GFN1-xTB (tight binding) gives Ge<sub>8</sub>SiC (Imm2) (-3.6% biaxial strain in the (001) plane) a near-Fermi-level density of states (DOS, window half-width ≈ 0.2 eV) of 0.116 states/eV per atom, an energy difference ΔE with respect to the unstrained lattice of 24.26 meV per atom and an average in-plane stress (σ<sub>xx</sub> + σ<sub>yy</sub>)/2 (tensile > 0) of -5.019 GPa. MS-B86bl predicts that V<sub>3</sub>PdCu (I4mm) has a near-Fermi-level density of states (DOS, window half-width ≈ 0.2 eV) of 0.842 states/eV per atom. r²SCAN+SOC gives C<sub>2</sub>Si<sub>3</sub> (Imm2) a near-Fermi-level density of states (DOS, window half-width ≈ 0.2 eV) of 0.283 states/eV per atom. DFT (r2SCAN) gives anti-CdI2-type Ti2O (P-3m1) a near-Fermi-level density of states (DOS, window half-width ≈ 0.2 eV) of 0.324 states/eV per atom and a mean Fermi velocity ⟨v<sub>F</sub>⟩ of 4.236 10⁵ m/s. hybrid DFT (HSE06) predicts that Ti<sub>2</sub>Ag (I4/mmm) (-2% uniaxial strain along [100]) has a near-Fermi-level density of states (DOS, window half-width ≈ 0.2 eV) of 0.426 states/eV per atom, a mean Fermi velocity ⟨v<sub>F</sub>⟩ of 4.948 10⁵ m/s, an energy difference ΔE with respect to the unstrained lattice of 3.004 meV per atom and a tension-positive uniaxial stress of -2.986 GPa. hybrid DFT (HSE06) gives Ta<sub>3</sub>Nb<sub>2</sub>CN<sub>4</sub> (P-6m2) a near-Fermi-level density of states (DOS, window half-width ≈ 0.2 eV) of 0.204 states/eV per atom. DFT (LDA) predicts that Cu<sub>4</sub>ZnSn (F-43m) has a near-Fermi-level density of states (DOS, window half-width ≈ 0.2 eV) of 0.221 states/eV per atom. r²SCAN+D3(BJ)-ATM predicts that ZrCuPdAl (F-43m) has a near-Fermi-level density of states (DOS, window half-width ≈ 0.2 eV) of 0.375 states/eV per atom, a mean Fermi velocity ⟨v<sub>F</sub>⟩ of 4.716 10⁵ m/s, an orientationally averaged unscreened plasma frequency of 3.833 eV and a ρ × λ (directional average) of 17.26 10⁻¹⁶ Ω m². DFT (LDA) gives L12 TaRh<sub>3</sub> (Pm-3m) (-2.4% uniaxial strain along [001]) a near-Fermi-level density of states (DOS, window half-width ≈ 0.2 eV) of 0.513 states/eV per atom, a mean Fermi velocity ⟨v<sub>F</sub>⟩ of 5.501 10⁵ m/s, an energy difference ΔE with respect to the unstrained lattice of 9.359 meV per atom and a tension-positive uniaxial stress of -8.704 GPa. MS-PBEl gives ordered Ga<sub>1.5</sub>Al<sub>0.5</sub>NP (P3m1) a near-Fermi-level density of states (DOS, window half-width ≈ 0.2 eV) of 0.074 states/eV per atom. r²SCAN-L predicts that ordered Ti<sub>0.5</sub>Hf<sub>0.5</sub>C (R-3m) has a near-Fermi-level density of states (DOS, window half-width ≈ 0.2 eV) of 0.137 states/eV per atom, an orientationally averaged unscreened plasma frequency of 3.630 eV, a bare in-plane plasma frequency ω<sub>p</sub>,ab of 3.588 eV, a ħω_p,c of 3.711 eV, a ρ × λ (directional average) of 25.34 10⁻¹⁶ Ω m² and a resistivity–mean free path product in the basal plane of 26.12 10⁻¹⁶ Ω m². AM05 gives Hf2MoSiC4 (P3m1) (+2.25% uniaxial strain along [1-100]) a near-Fermi-level density of states (DOS, window half-width ≈ 0.2 eV) of 0.291 states/eV per atom and a tension-positive uniaxial stress of 4.142 GPa. DFT (r2SCAN) predicts that AuCuIn<sub>4</sub> (P4/mmm) has a near-Fermi-level density of states (DOS, window half-width ≈ 0.2 eV) of 0.326 states/eV per atom. DFT (LDA) predicts that BaLuPd<sub>2</sub>P<sub>2</sub> (P-3m1) has a near-Fermi-level density of states (DOS, window half-width ≈ 0.2 eV) of 0.277 states/eV per atom. hybrid DFT (HSE06) gives SbAlNP (P222<sub>1</sub>) a near-Fermi-level density of states (DOS, window half-width ≈ 0.2 eV) of 0.090 states/eV per atom. DFT (PBEsol) gives ZnSnSe (P3m1) (on the lattice of HgSnSe) a near-Fermi-level density of states (DOS, window half-width ≈ 0.2 eV) of 0.350 states/eV per atom and a mean Fermi velocity ⟨v<sub>F</sub>⟩ of 6.791 10⁵ m/s.